SevenNet-0 (machine-learned potential) gives cubic Fe$_{12}$SiGe$_{3}$ (space group Pm-3m, No. 221) a mean atomic volume of 11.6 Å^3/atom.
HISS gives orthorhombic Sr$_{5}$CaSn$_{10}$ (space group Amm2, No. 38) a mean atomic volume of 31.1 Å^3/atom.
r2SCAN+rVV10 predicts that orthorhombic V$_{5}$Cu (space group Cmmm, No. 65) has a mean atomic volume of 12.9 Å^3/atom.
PBEsol gives monoclinic Na$_{6}$MgSn$_{2}$ (space group C2/m, No. 12) a mean atomic volume of 29.2 Å^3/atom.
r2SCAN gives orthorhombic Zr$_{2}$V$_{3}$IrGa$_{2}$ (space group Imm2, No. 44) (remark: doubtful) a mean atomic volume of 16.4 Å^3/atom.
PET-OMat-S (machine-learned potential) predicts that monoclinic Hf$_{2}$Zr$_{5}$TiC$_{4}$N$_{4}$ (space group C2/m, No. 12) has a mean atomic volume of 12.2 Å^3/atom.
r2SCAN gives orthorhombic Cs$_{3}$RbGe$_{2}$Cl$_{6}$Br$_{2}$ (space group Amm2, No. 38) a mean atomic volume of 34.7 Å^3/atom.
r2SCAN+rVV10 predicts that lithium azide (LiN$_{3}$) (space group C2/m, No. 12) has a mean atomic volume of 10.4 Å^3/atom.